{"compound": "hexagonal rhenium diboride", "space_group": "P6₃/mmc", "system": "uniaxial strain ∥ [11̄00]: +2%, transverse dimensions constant", "method": "GGA-PBEsol", "electronic density of states near the Fermi level (within about 0.2 eV) [states/eV per atom]": 0.212, "energy relative to the unstrained structure [meV atom⁻¹]": 7.141, "uniaxial stress σ (positive in tension) [GPa]": 12.48}
{"compound": "WHfS₂Se₂", "space_group": "P3m1", "method": "PBE+D3(BJ)", "electronic density of states near the Fermi level (within about 0.2 eV) [states/eV per atom]": 0.161}
{"compound": "ScAu2", "space_group": "P6/mmm", "system": "at 3 GPa", "method": "LDA+U", "electronic density of states near the Fermi level (within about 0.2 eV) [states/eV per atom]": 0.857, "mean Fermi speed [10⁵ m/s]": 3.948}
{"compound": "B2 AlPd", "method": "MS2", "electronic density of states near the Fermi level (within about 0.2 eV) [states/eV per atom]": 0.315, "mean Fermi speed [10⁵ m/s]": 9.851}
{"compound": "hexagonal FeTe", "space_group": "P63/mmc", "method": "r²SCAN", "electronic density of states near the Fermi level (within about 0.2 eV) [states/eV per atom]": 0.824, "mean Fermi speed [10⁵ m/s]": 3.402, "spin polarization near the Fermi level [%]": -36.94, "highest spin magnetic moment among all atomic sites [μB]": 2.217, "lab value": "FeTe (P4/nmm): ordered moment 2 μB (for Fe, approximate value, slight excess Fe, neutron diffraction)"}
{"compound": "WTaO₄", "space_group": "Cmmm", "method": "GGA-PBE", "electronic density of states near the Fermi level (within about 0.2 eV) [states/eV per atom]": 0.510}
{"compound": "WZrC₂", "space_group": "R3̄m", "method": "RPBE", "electronic density of states near the Fermi level (within about 0.2 eV) [states/eV per atom]": 0.293, "mean Fermi speed [10⁵ m/s]": 5.848}
{"compound": "fcc gold", "method": "WC", "electronic density of states near the Fermi level (within about 0.2 eV) [states/eV per atom]": 0.284, "mean Fermi speed [10⁵ m/s]": 13.37, "Voigt–Reuss–Hill shear modulus [GPa]": 23.63, "Hill Young's modulus EH [GPa]": 67.83, "second-order elastic constant C11 [GPa]": 191.9, "second-order elastic constant C12 [GPa]": 165.7, "lab value": "shear modulus 27.5 GPa, Young's modulus 80 GPa (fcc, 298 K), C11 190 GPa (fcc, 298 K), C12 157 GPa (single crystal, 298 K, adiabatic)"}
{"compound": "Sn₂Pt", "space_group": "Fm3̄m", "system": "in the unit cell of PtGa₂", "method": "GGA-PBE", "electronic density of states near the Fermi level (within about 0.2 eV) [states/eV per atom]": 0.275, "mean Fermi speed [10⁵ m/s]": 8.209, "Voigt–Reuss–Hill shear modulus [GPa]": 27.29, "Hill Young's modulus EH [GPa]": 79.48, "second-order elastic constant C11 [GPa]": 351.3, "second-order elastic constant C12 [GPa]": 276.5}
{"compound": "ZrHf₄CN₄", "space_group": "Imm2", "system": "ε_biax = -0.8% in the (001) plane", "method": "GGA-PBEsol", "electronic density of states near the Fermi level (within about 0.2 eV) [states/eV per atom]": 0.278, "energy relative to the unstrained structure [meV atom⁻¹]": 2.779, "average in-plane stress (tensile positive) [GPa]": -4.712}
{"compound": "SnGa", "space_group": "I4̄m2", "method": "optB88-vdW", "electronic density of states near the Fermi level (within about 0.2 eV) [states/eV per atom]": 0.574, "mean Fermi speed [10⁵ m/s]": 10.27}
{"compound": "GaYS₂H₂", "space_group": "Pmm2", "method": "GGA-PBE", "electronic density of states near the Fermi level (within about 0.2 eV) [states/eV per atom]": 0.360}
{"compound": "Co₃Ru₃TiTa", "space_group": "P4mm", "system": "ε_biax = -1% in the (001) plane", "method": "r²SCAN", "electronic density of states near the Fermi level (within about 0.2 eV) [states/eV per atom]": 1.081, "energy relative to the unstrained structure [meV atom⁻¹]": 2.818, "average in-plane stress (tensile positive) [GPa]": -3.299}
{"compound": "TiMo", "space_group": "Cmmm", "method": "PBE+SOC", "electronic density of states near the Fermi level (within about 0.2 eV) [states/eV per atom]": 1.210, "mean Fermi speed [10⁵ m/s]": 4.350}
{"compound": "GaAuTe₂", "space_group": "P3̄m1", "method": "DFT-LDA", "electronic density of states near the Fermi level (within about 0.2 eV) [states/eV per atom]": 0.455, "mean Fermi speed [10⁵ m/s]": 7.193}
{"compound": "CaF2-type cobalt disilicide", "system": "12 GPa", "method": "GGA-PBE", "electronic density of states near the Fermi level (within about 0.2 eV) [states/eV per atom]": 0.326, "mean Fermi speed [10⁵ m/s]": 7.748, "Drude plasma energy ħω_p averaged over directions [eV]": 6.592, "bulk resistivity × MFP, directional mean [10⁻¹⁶ Ω m²]": 9.033, "lab value": "CoSi2 (Fm-3m) at ambient pressure: plasma energy 5.8 eV (optical)"}
{"compound": "Co₂PtSi₆", "space_group": "Immm", "method": "PW91", "electronic density of states near the Fermi level (within about 0.2 eV) [states/eV per atom]": 0.272}
{"compound": "NiPt₂Fe", "space_group": "P4/mmm", "method": "vdW-DF-C09", "electronic density of states near the Fermi level (within about 0.2 eV) [states/eV per atom]": 0.870, "spin polarization near the Fermi level [%]": -53.22, "highest spin magnetic moment among all atomic sites [μB]": 3.144}
{"compound": "Nb3Si", "space_group": "Pm-3m", "method": "GGA-PBE", "remark": "doubtful: the k-mesh, or the interpolation on it, may be too coarse", "electronic density of states near the Fermi level (within about 0.2 eV) [states/eV per atom]": 0.947, "mean Fermi speed [10⁵ m/s]": 3.044}
{"compound": "RuTaN₂", "space_group": "P3m1", "system": "10 GPa", "method": "optB88-vdW", "electronic density of states near the Fermi level (within about 0.2 eV) [states/eV per atom]": 0.698}
{"compound": "CrN", "space_group": "P-6m2", "system": "+2.4% biaxial strain in the (11-20) plane, other dimensions held", "method": "AM05", "electronic density of states near the Fermi level (within about 0.2 eV) [states/eV per atom]": 0.685, "mean Fermi speed [10⁵ m/s]": 3.343, "energy relative to the unstrained structure [meV atom⁻¹]": 27.94, "average in-plane stress (tensile positive) [GPa]": 22.89}
{"compound": "MoSnSe₄", "system": "freestanding sheet, in the unit cell of SnMoS₄", "method": "GGA-PBE", "electronic density of states near the Fermi level (within about 0.2 eV) [states/eV per atom]": 0.374}
{"compound": "LiPt2Sn", "space_group": "Fm-3m", "method": "DFT-LDA", "electronic density of states near the Fermi level (within about 0.2 eV) [states/eV per atom]": 0.431, "mean Fermi speed [10⁵ m/s]": 8.010}
{"compound": "SnPb2CGe2", "space_group": "I-4m2", "method": "LAK", "electronic density of states near the Fermi level (within about 0.2 eV) [states/eV per atom]": 0.255}